Simulation summary

Task: estimate the HSE06 result for tetragonal intermetallic NbIrCo2 (space group P4/mmm) (+1.6% biaxial strain in the (110) plane).
Answer: computed band gap 0.00 eV

Task: estimate the HSE06 result for rhombohedral GeSnO3 (space group R-3).
Answer: computed band gap 3.77 eV

Q: What does r2SCANh give for trigonal scandium indium gallium nitride (Sc2InGa3N6) (space group P-3m1)?
A: The computed band gap is 2.63 eV.

Q: What does r2SCAN give for tetragonal intermetallic Zr2NiAl8 (space group P4/mmm)?
A: The computed band gap is 0.00 eV.

Q: What does GW (G0W0 from r2SCAN) give for Cl (space group P21/c) (at 1.5 GPa)?
A: The computed band gap is 4.63 eV.

Q: What does PBEsol+DMFT give for tetragonal iron cobalt germanide (Fe3Co4Ge) (space group P4/mmm) (at 8 GPa)?
A: The computed band gap is 0.00 eV.

Q: What does HSE06 give for tetragonal intermetallic AuSn2 (space group I4/mcm) (remark: doubtful: it relaxed to a cell whose proportions differ from the given one's by over 8%)?
A: The computed band gap is 0.00 eV.
Experimentally, AuSn2 (Pbca) has a band gap of 0 eV (a metal, no gap).

Task: estimate the RS-DDH+SOC result for monoclinic barium strontium lead telluride (Ba2SrPbTe4) (space group P2/m).
Answer: computed band gap 2.18 eV

Q: What does HSE06 give for orthorhombic intermetallic YNi4Sn (space group Cmmm) (on the lattice of YNi4Ge)?
A: The computed band gap is 0.00 eV.

Task: estimate the PBEsol result for orthorhombic cesium rubidium iodide (Cs3RbI4) (space group Cmmm) (on the lattice of Cs3RbBr4).
Answer: computed band gap 3.98 eV

Q: What does HSE06 give for AgBi3S6 (space group P-1) (+0.8% uniaxial strain along [010])?
A: The computed band gap is 0.00 eV.

Task: estimate the DD-RSH-CAM result for monoclinic LuNbS2O2 (space group C2).
Answer: computed band gap 1.73 eV